Computed values

intermetallic Ag5Pd in R32
functional: PET-MAD-S 1.6 (machine-learned potential)
formation energy: -0.03 eV/atom

Mg2LiTlSe4 (magnesium lithium thallium selenide) in Cm
functional: DFT-PBEsol
compression modulus: 38 GPa

MgZn2In2Se6 (magnesium zinc indium selenide) in P1, -1% equibiaxial strain in (100)
functional: GLLB-SC
calculated direct band gap: 2.121 eV

GaCdSbTe in R3m, (0001) biaxial strain, ε∥ = +2.25%, ε⊥ = 0
functional: DFT (LDA)
lowest zone-center optical phonon frequency (negative if imaginary): 36.69 cm⁻¹

intermetallic PtAu in P63/mmc
functional: SG4
ρλ figure of merit for basal-plane transport: 7.304 10⁻¹⁶ Ω m²
ρ0λ along c: 11.75 10⁻¹⁶ Ω m²

Pt5Pd in P4/mmm
functional: MS1
cell volume per atom: 14.7 A^3/atom

Zr5TiSn2 in I4/mmm
functional: HSE12s
remark: without LO-TO splitting
top zone-centre optical mode: 202 cm⁻¹

intermetallic Cu5Bi in C2/m
functional: PET-MAD-S 1.6 (machine-learned potential)
cell volume per atom: 14.4 A^3/atom

SnGe2SeTe2 in P3m1
functional: DFT (LDA)
cell volume per atom: 25.9 A^3/atom

In2AlGaAs2Sb2 in Pm, -3% biaxial strain in the (001) plane
functional: DFT-r2SCAN
unit-cell edge length a: 5.931 angstrom
b-axis lattice constant: 4.192 angstrom
c lattice constant: 8.864 angstrom
crystallographic density Dx: 5.422 g/cc
mean nearest-neighbour distance: 2.550 angstrom
shortest In–X distance (X in the first shell): 2.606 angstrom

NiAs-type CuSn in P63/mmc
functional: DFT-HSE06
formation energy: -0.02 eV/atom

Pb2IrRhN2 (lead iridium rhodium nitride) in Pmmm
functional: DFT-r2SCAN
calculated band-gap energy: 0.00 eV

intermetallic MoPtAl2 in P4/mmm, in the MoCuAl2 lattice
functional: r2SCAN+SOC
density of electronic states g(E) within roughly 0.2 eV on either side of the Fermi level: 0.648 states/eV per atom

MoTi2C2Si in P63mc
functional: rSCAN
formation energy: -0.75 eV/atom

Ba2SrW2O9 in R-3m, +2.25% shear strain between [1-100] and [0001]
functional: DFT-PBEsol
mean clamped-ion dielectric constant: 4.936
mean long-wavelength refractive index: 2.222

SrSbBiO6 in P312, uniaxial [11-20] strain of +1.5%
functional: DFT-r2SCAN
energy relative to the unstrained structure: 1.493 meV/atom
σ (uniaxial, tension positive): 2.119 GPa

intermetallic NbRuIrCo in Pmmm, (001) biaxial strain, ε∥ = +1.6%, ε⊥ = 0
functional: HSE03+SOC
calculated band-gap energy: 0.00 eV

BaSrTe2 in P4/mmm, -2% uniaxial strain along [001]
functional: DFT-PBEsol
cell volume per atom: 38.6 A^3/atom

HgIn2Te4 (mercury indium telluride) in P-42m
functional: DFT-HSE06
formation energy: -0.42 eV/atom

Ca2SeF2 in I4/mmm
functional: DFT-r2SCAN
formation energy: -3.41 eV/atom

HgRb2GeSe4 in I-4
functional: PET-OMAD-S (machine-learned potential)
cell volume per atom: 31.6 A^3/atom

MoZrSe2Te2 in P3m1
functional: PET-OMat-S (machine-learned potential)
remark: doubtful: it includes the strain energy of another functional's geometry
formation energy: -0.62 eV/atom

Ti4O5 (titanium oxide) in I4/m
functional: DFT (LDA)
cell volume per atom: 9.5 A^3/atom

Mg3BN3 in P4/mmm, -1% equibiaxial strain in (001)
functional: PET-OMat-S (machine-learned potential)
energy relative to the unstrained structure: 1.699 meV/atom
average in-plane stress (σxx + σyy)/2 (tensile > 0): -2.537 GPa

TaTi2W3 in Amm2
functional: DFT-HSE06
formation energy: 0.01 eV/atom

ScIn2AlN4 (scandium indium aluminum nitride) in P2/m
functional: TPSSh
calculated direct band gap: 2.131 eV

intermetallic Zr2Co2NiIr in C2/m
functional: DFT-r2SCAN
remark: without LO-TO splitting
top zone-centre optical mode: 310 cm⁻¹

Al2BNP2 in Cm
functional: DFT-HSE06
cell volume per atom: 13.8 A^3/atom

intermetallic ReIr5 in Cmmm, -1.5% equibiaxial strain in (001)
functional: HSEsol
density of electronic states g(E) within roughly 0.2 eV on either side of the Fermi level: 0.547 states/eV per atom
energy relative to the unstrained structure: 15.50 meV/atom
average in-plane stress (σxx + σyy)/2 (tensile > 0): -12.38 GPa

cubic CsCdCl3 in Pm-3m, +1.5% biaxial strain in the (001) plane
functional: DFT-r2SCAN
crystallographic density Dx: 3.934 g/cc
mean nearest-neighbour distance: 2.855 angstrom
shortest Cl–X distance (X in the first shell): 2.604 angstrom
largest Cl–ligand distance in the first coordination shell: 2.669 angstrom
strain along the (001) plane normal: -0.975 %
measured: unstrained CsCdCl3 (P63/mmc): density = 3.96 g/cm³ (single crystal, measured density)

Na2K in P63/mmc
functional: PET-OMAD-S (machine-learned potential)
elastic stiffness c44: 1.42 GPa
Voigt-Reuss-Hill Poisson ratio ν_VRH: 0.378
polycrystalline longitudinal sound velocity: 2.876 km/s
transverse acoustic velocity vT in polycrystalline form: 1.274 km/s
θD from elastic constants: 118.9 K

n = 2 Ruddlesden–Popper Ti2Sr3O7
functional: GW (G0W0 from r2SCAN)
calculated direct band gap: 4.012 eV